Calculated properties

## InAl3As2Sb2 (11-20) surface (P3m1, No. 156), 8.5 Å thick film
DFT-HSE06 results
surface energy: 0.43 J/m2

## Nb2CrMn (Fm-3m, No. 225), neutral Mn vacancy (V_Mn), 32-atom cell, μi = μi(pure element)
SevenNet-l3i5 (machine-learned potential) results
defect formation enthalpy ΔHf: 1.46 eV

## MgCu2O4 (Imma, No. 74), neutral Cu vacancy (V_Cu) (6-fold site), supercell size: 28 atoms
DFT-PBEsol results
density of states N(E) averaged over approximately EF ± 0.4 eV: 0.695 states/eV per atom
spin polarization around the Fermi energy: -28.24 %
M_tot per cell: 6.129 Bohr magnetons
maximum atom-resolved spin moment: 0.626 Bohr magnetons

## ZrPdSb (001) surface (Pnma, No. 62), 7.9 Å thick film
DFT-HSE06 results
remark: doubtful: it includes the strain energy of another functional's geometry
surface energy: 1.66 J/m2

## Rb3NaW2O8 (P-3m1), S substituting for O (2-fold site), 1 in 24
HSE12 results
theoretical largest gap near EF: 5.736 eV
theoretical HOMO-LUMO gap: 5.736 eV

## Li2HOCl (P4mm, No. 99), neutral H vacancy (V_H), supercell size: 40 atoms
r2SCAN+D4 results
M_tot per cell: 1 Bohr magnetons
maximum atom-resolved spin moment: 0.727 Bohr magnetons

## Cu2HgIn2S5 (P1, No. 1), Zn replacing In (Zn_In) (site 1 of 2), 1 out of 8
DFT-HSE06 results
theoretical largest gap near EF: 0.823 eV
theoretical HOMO-LUMO gap: 0.000 eV

## NH4At (110) surface (P-43m, No. 215), 9.2 Å thick film
SG4 results
EA: 2.38 eV

## Ba3ScAlBi4 (Cm, No. 8)
MS0 results
remark: doubtful: it includes the strain energy of another functional's geometry
enthalpy of formation: -0.77 eV per atom

## CaIrB (100) surface (C2/m, No. 12), 3.5 Å thick film
DFT-PBEsol results
workfunction: 3.97 eV

## GaAl5N4P2 (P3m1, No. 156), neutral P-on-N antisite defect (P_N) (site 2 of 4), 36-atom cell, μi = μi(pure element)
DFT-r2SCAN results
defect formation enthalpy ΔHf: 1.92 eV

## Ta2V2C3 (P-1, No. 2), Zr replacing Ta (Zr_Ta), 1 out of 10
DFT-r2SCAN results
substitutional energy: -0.43 eV

## Ge2Si3C3 (Pm, No. 6)
DFT-r2SCAN results
density of states N(E) averaged over approximately EF ± 0.4 eV: 0.172 states/eV per atom

## Nb5Pt4Cu (P4/mmm, No. 123)
DFT-r2SCAN results
volume per atom: 15.9 Å³/atom

## LaZnRhGe2 (100) surface (I-4m2, No. 119), 8.3 Å thick film
DFT-HSE06 results
theoretical energy band gap: 0.00 eV

## Ba2PtInO6 (Fm-3m, No. 225)
DFT (LDA) results
density of states N(E) averaged over approximately EF ± 0.4 eV: 0.560 states/eV per atom

## La3AgSnSe7 (P63), I substituting for Se (site 2 of 3), 1 in 14
M08-SO results
remark: doubtful: the run may have ended in a false, metastable or unconverged electronic or spin state
theoretical largest gap near EF: 1.466 eV
theoretical HOMO-LUMO gap: 0.000 eV
M_tot per cell: 0.000 Bohr magnetons
maximum atom-resolved spin moment: 0.000 Bohr magnetons

## Ba2NiO4 (I4/mmm, No. 139), neutral Ni vacancy (V_Ni), supercell size: 35 atoms
r2SCAN+rVV10 results
density of states N(E) averaged over approximately EF ± 0.4 eV: 0.687 states/eV per atom
spin polarization around the Fermi energy: -34.92 %
M_tot per cell: 3.91 Bohr magnetons
maximum atom-resolved spin moment: 0.761 Bohr magnetons

## GeSbTe3 (P21/m, No. 11), nanosheet, 1L nanosheet
r2SCAN+rVV10 results
mean distance to the closest neighbouring atom: 2.863 angstrom
vertical distance between the top and bottom atoms: 7.327 angstrom
a-axis length: 4.071 angstrom
unit cell dimension b: 7.075 angstrom

## TaW2Mo (Fm-3m), neutral Ta vacancy, 32-atom cell, from the pure elements
DFT-HSE06 results
remark: doubtful: it includes the strain energy of another functional's geometry
defect formation enthalpy ΔHf: 4.97 eV

## Mg4AgGa5 (110) surface (P4/mmm, No. 123), 8.4 Å thick film
DFT-r2SCAN results
mean distance to the closest neighbouring atom: 2.852 angstrom
film thickness measured between the outermost atomic centers: 6.839 angstrom
minimum nearest-neighbour distance: 2.793 angstrom

## TaGeSb (P4/nmm, No. 129)
DFT (LDA) results
density of states N(E) averaged over approximately EF ± 0.2 eV: 0.327 states/eV per atom

## Au5In5Sn2Bi3 (R3m)
DFT-r2SCAN results
density of states N(E) averaged over approximately EF ± 0.4 eV: 0.390 states/eV per atom

## Mg2HfZrN4 (P2/m, No. 10), Bi replacing Zr (Bi_Zr), 1 out of 4
r2SCAN+SOC results
substitutional energy: 8.40 eV